Calculated properties

Formula & Space group & Case & Method & Remark & Result \\
\hline
CaSn2Sb & P4/mmm & - & HSE06 & - & lowest zone-centre optic mode frequency (negative when imaginary) 32.33 1/cm \\
FrPtClF5 & Cm & - & r2SCAN & - & ΔE_f -1.76 eV/atom \\
rhombohedral PbMoF₆ & R-3, no. 148 & - & PBEsol & - & volumetric mass density 4.565 g/cm³; mean NN distance 2.016 Å \\
La2Rh4ZnGe3 & P-4m2 & - & PBEsol & - & bulk elastic modulus 141 GPa \\
tetragonal La₂W₄SiGe₃C₂ & I4mm, no. 107 & [110] axis strained uniaxially by -1.6% & r2SCAN & - & mean strain normal to the load axis 0.348 % \\
ScInN2 & Cmmm & - & r2SCAN & - & bulk elastic modulus 198 GPa \\
Ag2Au2Sn & Cm & - & r2SCAN & - & mean density of states in a window of roughly ±0.4 eV centred on E_F 0.276 states/eV per atom; largest normal-mode wavenumber at the simulation cell's Brillouin-zone center 130.8 1/cm; ΔH_mix relative to Ag₄Sn (I4/m) and Au₄Sn (I4/m) -46.43 meV/atom \\
Mg4TeSe3 & P-43m & - & PBEsol & - & atomic volume 27.8 Å3/atom \\
tetragonal CaZnW₂O₈ & I-4, no. 82 & - & AM05 & doubtful: it includes the strain energy of another functional's geometry & ΔH_mix relative to CaWO₄ (I41/a) and ZnWO₄ (I41/a) 31.35 meV/atom \\
CsZnP & P63/mmc & - & PBEsol & - & single-crystal elastic constant C13 9.61 GPa; single-crystal elastic constant C33 64.70 GPa; single-crystal elastic constant C44 16.61 GPa; polycrystalline Poisson's ratio ν (Hill average) 0.223; longitudinal acoustic velocity (polycrystalline average) 3.977 km/s; transverse elastic wave velocity in the polycrystal 2.374 km/s \\
MgScPt2Ga2 & P-3m1 & - & PET-MAD-S 1.6 (machine-learned potential) & - & atomic volume 16.6 Å3/atom \\
EuC2 & I4/mmm & +3% biaxial strain in the (001) plane, other dimensions held & r2SCAN & - & calculated band gap 0.00 eV \\
rhombohedral In₂Ga₃AsSb₄ & R3m, no. 160 & - & r2SCAN & - & atomic volume 30.0 Å3/atom \\
rhombohedral KYS₂ & R3m, no. 160 & - & r2SCAN & without LO-TO splitting & highest Γ-point phonon frequency 276 1/cm \\
tetragonal MgScNO & P4/mmm, no. 123 & under an applied pressure of 2.5 GPa & r2SCAN & - & atomic volume 10.5 Å3/atom \\
monoclinic In₂Al₂P₃Sb & Cm, no. 8 & - & HSE06 & - & ΔE_f -0.42 eV/atom \\